Simulation summary

With DFT-PBEsol, we obtain for CsSrAlI6 (P312, No. 149) (remark: doubtful: it relaxed to a cell whose proportions differ from the given one's by over 8%) a hole effective mass (harmonic mean over directions) of 4.499 m₀.
Calculations on Na2CaCl4 (C2/m) with DFT-r2SCAN (remark: doubtful) yield a hole effective mass (harmonic mean over directions) of 3.461 m₀.
Calculations on Ba3In4O9 (R3, No. 146) with mBEEF (remark: doubtful) yield a hole effective mass (harmonic mean over directions) of 1.689 m₀.
Calculations on manganese metasilicate (MnSiO3) (R-3, No. 148) with vdW-DF2 (remark: doubtful) yield a hole effective mass (harmonic mean over directions) of 4.487 m₀.
Calculations on Ag3VSSe3 (R3m, No. 160) with r²SCAN+rVV10 yield a hole effective mass (harmonic mean over directions) of 0.633 m₀.
Calculations on B3N2P (I-4m2) with SCAN (remark: doubtful) yield a hole effective mass (harmonic mean over directions) of 0.289 m₀.
Calculations on Sr2C3 (Pnnm, No. 58) with DFT-r2SCAN yield a hole effective mass (harmonic mean over directions) of 1.488 m₀.
With optB86b-vdW, we obtain for WMo2S5Te (Cm) a hole effective mass (harmonic mean over directions) of 0.893 m₀.
With DFT-PBEsol, we obtain for K2Tl3InI6 (C2, No. 5) (remark: doubtful) a hole effective mass (harmonic mean over directions) of 0.602 m₀.
With mTASK, we obtain for CsRbH2Cl4 (I422, No. 97) (remark: doubtful) a hole effective mass (harmonic mean over directions) of 2.263 m₀.
With DFT-r2SCAN, we obtain for KScTeSe (P1, No. 1) a hole effective mass (harmonic mean over directions) of 0.390 m₀, a highest Γ-point phonon frequency of the simulation cell of 259.4 cm-1 and an excess enthalpy over a mechanical mixture of R-3m KScSe2 and R-3m KScTe2 of 18.89 meV/atom.
Calculations on Li4IClBr2 (I-4, No. 82) with DFT-PBEsol (remark: doubtful) yield a hole effective mass (harmonic mean over directions) of 1.805 m₀.
Calculations on BaSr3S4 (P4/mmm) with DFT-PBEsol yield a hole effective mass (harmonic mean over directions) of 0.501 m₀, a G_Hill of 31.51 GPa, a Young's modulus (Voigt–Reuss–Hill average) of 78.39 GPa, an elastic modulus C11 of 90.33 GPa and an elastic modulus C12 of 44.33 GPa.
With DFT (LDA), we obtain for KYSeS (C2/m) a hole effective mass (harmonic mean over directions) of 0.445 m₀ and an excess enthalpy over a mechanical mixture of P-3m1 KYS2 and P-3m1 KYSe2 of 5.950 meV/atom.
Calculations on HfTi2SnC4 (P3m1, No. 156) with DFT-PBEsol yield a hole effective mass (harmonic mean over directions) of 0.492 m₀, a G_Hill of 50.36 GPa, a Young's modulus (Voigt–Reuss–Hill average) of 136.2 GPa, an elastic modulus C11 of 247.2 GPa and an elastic modulus C12 of 149.2 GPa.
With DFT-PBEsol, we obtain for Sr3CaSe4 (Pm-3m) a hole effective mass (harmonic mean over directions) of 0.392 m₀, a G_Hill of 30.30 GPa, a Young's modulus (Voigt–Reuss–Hill average) of 74.81 GPa, a highest Γ-point phonon frequency of the simulation cell of 160.9 cm-1, an excess enthalpy over a mechanical mixture of Fm-3m SrSe and Fm-3m CaSe of 18.01 meV/atom and a Poisson's ratio (Hill) of 0.235.
Calculations on Cd3Zn2Te5 (R3m) with DFT-PBEsol yield a hole effective mass (harmonic mean over directions) of 0.167 m₀, a G_Hill of 16.79 GPa, a Young's modulus (Voigt–Reuss–Hill average) of 44.67 GPa, an elastic modulus C11 of 68.70 GPa and an elastic modulus C12 of 31.38 GPa.
With MVS, we obtain for GaAl4Sb3As2 (R3m, No. 160) a hole effective mass (harmonic mean over directions) of 0.291 m₀.
Calculations on Li2Pb2Se3 (C2/m, No. 12) with MN15-L yield a hole effective mass (harmonic mean over directions) of 0.661 m₀.
Calculations on ordered Sr0.5Ca0.5S2 (P2/c, No. 13) with DFT-r2SCAN yield a hole effective mass (harmonic mean over directions) of 0.641 m₀.
With optB86b-vdW, we obtain for ThSe2Cl2 (C2/m) (remark: doubtful) a hole effective mass (harmonic mean over directions) of 1.166 m₀.
Calculations on Al5P4Sb (Imm2) with DFT-PBEsol yield a hole effective mass (harmonic mean over directions) of 0.340 m₀, a G_Hill of 41.53 GPa, a Young's modulus (Voigt–Reuss–Hill average) of 105.9 GPa, a Poisson's ratio (Hill) of 0.275 and a HV (empirical estimate) of 6.271 GPa.
With HISS, we obtain for Cu2ZnGeTeS3 (Cm, No. 8) a hole effective mass (harmonic mean over directions) of 0.406 m₀.
With DFT-r2SCAN, we obtain for KLi2SbS4 (I-42m, No. 121) a hole effective mass (harmonic mean over directions) of 5.067 m₀ and a highest Γ-point phonon frequency of the simulation cell of 382.9 cm-1.